LAK on r²SCAN geometries predicts that a Ga atom (bonded to 5 O; 3.67 Å from the defect) at an O vacancy holding two H (charge +2; as one H on metal and a hydroxyl; the missing O was bonded to 3 Ga; nearest metals Ga at 1.9 Å, Ga at 2.2 Å, Ga at 2.3 Å, In at 3.5 Å and Ga at 3.7 Å) in amorphous InGaO_x (In/Ga = 1/5) (remark: such values missed their lab check; a learned potential made the glass) has a ⁷¹Ga QCC (C_Q) of 21.5 MHz.

LAK on r²SCAN geometries predicts that a Ga atom (bonded to 4 O; 2.68 Å from the defect) at an O vacancy holding one H (charge -1; as H on metal; the missing O was bonded to 2 In and 1 Ga; nearest metals In at 1.6 Å, Ga at 1.8 Å, In at 2.5 Å, Ga at 3.1 Å and Ga at 3.3 Å) in amorphous In-Ga oxide (In:Ga = 1:2) (remark: such values missed their lab check; a learned potential made the glass; metals trap two of the electrons, and in HSE06 such forms are almost never as stable as charge +1) has a ⁷¹Ga QCC (C_Q) of -14.5 MHz.

HSE06 on r²SCAN geometries predicts that a Ga atom (bonded to 4 O; 2.97 Å from the defect) at interstitial H (charge +1; as a hydroxyl; nearest metals Ga at 2.4 Å, Ga at 2.4 Å, Ga at 2.8 Å, Zn at 2.9 Å and Ga at 3.0 Å) in amorphous oxide with a metal composition of In:Ga:Zn = 1:4:1 (remark: such values missed their lab check; a learned potential made the glass) has a ⁷¹Ga QCC (C_Q) of 12.2 MHz.

DFT (r2SCAN) gives a Ga atom (bonded to 4 O at 1.82 to 1.89 Å) in amorphous In-Ga oxide (In:Ga = 2:1) (defect-free, quenched sample 7) (remark: such values missed their lab check; a learned potential made the glass) a ⁷¹Ga QCC (C_Q) of 14.3 MHz and an asymmetry parameter of the nuclear quadrupole interaction of 0.86.

LAK on r²SCAN geometries gives a Ga atom (with a share of the trapped electrons; neighbours O at 1.86, 1.88 and 1.90 Å; nearest metal Ga at 2.40 Å; 2.78 Å from the defect) at interstitial H (charge -1; as a hydroxyl; nearest metals Ga at 2.5 Å, Ga at 2.8 Å, Ga at 2.8 Å, Ga at 2.8 Å and Zn at 3.2 Å) in amorphous GaZnO_x (Ga/Zn = 5/1) (remark: such values missed their lab check; a learned potential made the glass; metals trap two of the electrons) a ⁷¹Ga QCC (C_Q) of -28.4 MHz and an asymmetry parameter of the nuclear quadrupole interaction of 0.24.

DFT (r2SCAN) predicts that a Ga atom (bonded to 4 O at 1.82 to 1.92 Å) in amorphous GaZnO_x (Ga/Zn = 2/1) (pristine, quenched model 3) (remark: such values missed their lab check; a learned potential made the glass) has a ⁷¹Ga QCC (C_Q) of 21.2 MHz and an asymmetry parameter of the nuclear quadrupole interaction of 0.86.

DFT (r2SCAN) predicts that a Ga atom (bonded to 4 O at 1.81 to 1.89 Å) in amorphous GaZnO_x (Ga/Zn = 1/1) (pristine, quenched model 4) (remark: such values missed their lab check; a learned potential made the glass) has a ⁷¹Ga QCC (C_Q) of 16.7 MHz and an asymmetry parameter of the nuclear quadrupole interaction of 0.69.

LAK on r²SCAN geometries gives a Ga atom (bonded to 4 O; 3.93 Å from the defect) at an O vacancy with one H 3.2 Å away (charge -1; as H on metal; the missing O was bonded to 3 In and 1 Ga; the metals nearest to the vacant site are Zn at 1.4 Å, In at 1.8 Å, In at 2.3 Å, Ga at 3.0 Å and Ga at 3.5 Å) in low-density amorphous InGaZnO4 (5.53 g/cm³) (remark: such values missed their lab check; a learned potential made the glass; metals trap two of the electrons, and in HSE06 such forms are almost never as stable as charge +1; includes a lasting rearrangement of the glass) a ⁷¹Ga QCC (C_Q) of 19.0 MHz.

LAK on r²SCAN geometries gives a Ga atom (bonded to 5 O; 3.89 Å from the defect) at interstitial H (charge -1; as H on metal; nearest metals Ga at 1.5 Å, Ga at 2.5 Å, Ga at 2.8 Å, Ga at 3.2 Å and Ga at 3.4 Å) in amorphous Ga2O3 (remark: such values missed their lab check; a learned potential made the glass; usually not the lowest form at this charge) a ⁷¹Ga QCC (C_Q) of -22.4 MHz.

DFT (r2SCAN) gives a Ga atom (bonded to 5 O at 1.84 to 2.02 Å) in amorphous In-Ga oxide (In:Ga = 1:1) (defect-free, quenched sample 5) (remark: such values missed their lab check; a learned potential made the glass; the sign means little, as η is near 1) a ⁷¹Ga QCC (C_Q) of -8.9 MHz and an asymmetry parameter of the nuclear quadrupole interaction of 0.92.

DFT (r2SCAN) predicts that a Ga atom (neighbours O at 1.82, 1.89 and 1.91 Å; H at 1.57 Å; nearest metal In at 2.96 Å; 1.57 Å from the defect) at an O vacancy holding one H (charge -1; as H on metal; the missing O was bonded to 2 In, 1 Ga and 1 Zn; nearest metals In at 2.1 Å, Zn at 2.1 Å, Ga at 2.3 Å, In at 2.9 Å and Ga at 3.4 Å) in amorphous oxide with a metal composition of In:Ga:Zn = 2:3:1 (remark: such values missed their lab check; a learned potential made the glass; it may ionize in a larger cell; metals trap two of the electrons, and in HSE06 such forms are almost never as stable as charge +1) has a ⁷¹Ga QCC (C_Q) of 23.4 MHz and an asymmetry parameter of the nuclear quadrupole interaction of 0.62.

HSE06 on r²SCAN geometries gives a Ga atom (bonded to 4 O at 1.78 to 1.87 Å) in amorphous oxide with a metal composition of In:Ga:Zn = 1:2:1 (pristine, quenched model 6) (remark: such values missed their lab check; a learned potential made the glass) a ⁷¹Ga QCC (C_Q) of 32.7 MHz.